We ran rev-vdW-DF2 on ZnPbSe₂ [#187] (pressurized to 0.5 GPa) and found that its change in volume is -2.410 %. When Sn₃Ge₃As₈ [#166] (pressurized to 2 GPa) is calculated with DFT (r2SCAN), the change in volume is -3.019 %. We ran DFT (PBE) on ZnSiN₂ [#156] (pressurized to 4.5 GPa) and found that its change in volume is -2.491 %. When Ir₂Si [#194] (pressurized to 5 GPa) is calculated with DFT (r2SCAN), the change in volume is -1.580 %. When Ga₂Cd₂O₅ [#164] (pressurized to 6 GPa) is calculated with rev-vdW-DF2, the change in volume is -5.683 %. We ran DFT (PBEsol) on wurtzite AlP (pressurized to 1 GPa) and found that its change in volume is -1.119 %. We ran DFT (PBEsol) on Cd₂STe [#160] (pressurized to 1.5 GPa) and found that its change in volume is -2.837 %. We ran PBE+D3(BJ) on NbMoS3Se [P3m1] (at 4.5 GPa) and found that its change in volume is -6.490 %.